According to DFT (r2SCAN), Fe_Hf in baddeleyite-type HfO2 (remark: this charge state isn't settled) has a local moment on the Fe atom (charge +1, in its PAW sphere) of 2.66 μB, a local moment on the Fe atom (charge 0, in its PAW sphere) of 3.45 μB, a local moment on the Fe atom (charge -1, in its PAW sphere) of 4.11 μB, a local moment on the Fe atom (charge -2, in its PAW sphere) of 3.65 μB and a local moment on the Fe atom (charge -3, in its PAW sphere) of 3.20 μB.